First-principles data

1. gallium(III) arsenide (GaAs) (F-43m, cubic), Ge_As at the As core of the Lomer edge dislocation, Burgers vector 1/2⟨110⟩, line along ⟨110⟩, glide plane (001), core structure: 5/7 ring, one defect per 16.0 Å of line: r2SCAN (remark: this method missed its lab check in Si; the clean dislocation would itself be charged; includes the potential of a charged line, which depends on the cell; the crystal between the cell's cores is strongly sheared) binding energy to the dislocation (positive if they attract, charge -1) 0.74 eV